DFT results

DFT (r2SCAN) gives an O atom (bonded to 4 In; 2.92 Å from the defect) at an O vacancy (charge 0; the missing O was bonded to 3 In; nearest metals In at 1.4 Å, In at 2.1 Å, In at 2.4 Å, In at 3.3 Å and In at 3.3 Å) in non-crystalline In-Zn oxide of metal composition In:Zn = 2:1 (remark: such values missed their lab check; a learned potential made the glass) a C_Q (e²qQ/h) of ¹⁷O of 2.12 MHz and an asymmetry parameter η of the electric field gradient tensor of 0.52.

DFT (r2SCAN) gives an O atom (bonded to 1 In, 1 Ga and 2 Zn at 1.89 to 2.19 Å) in amorphous mixed oxide of indium, gallium and zinc in the atomic proportions 2:1:2 (defect-free, quenched sample 4) (remark: such values missed their lab check; a learned potential made the glass) a C_Q (e²qQ/h) of ¹⁷O of 3.36 MHz and an asymmetry parameter η of the electric field gradient tensor of 0.87.

HSE06 on r²SCAN geometries gives an O atom (bonded to 2 In and 1 Ga at 1.86 to 2.18 Å) in a-InGaZnO₄ model prepared by cooling at 270 K/ps (defect-free, quenched sample 7) (remark: such values missed their lab check; a learned potential made the glass; the sign means little, as η is near 1) a C_Q (e²qQ/h) of ¹⁷O of 4.54 MHz.

DFT (r2SCAN) predicts that an O atom (bonded to 2 In and 1 Zn; to 3 In and 1 Zn without the defect; 2.85 Å from the defect) at an O vacancy holding one H (charge +1; as H on metal; the missing O was bonded to 2 In and 2 Zn; nearest metals In at 1.9 Å, Zn at 1.9 Å, In at 2.4 Å, Zn at 2.4 Å and Zn at 3.7 Å) in amorphous mixed oxide of indium, gallium and zinc in the atomic proportions 2:1:3 (remark: such values missed their lab check; a learned potential made the glass) has a C_Q (e²qQ/h) of ¹⁷O of -4.61 MHz and an asymmetry parameter η of the electric field gradient tensor of 0.82.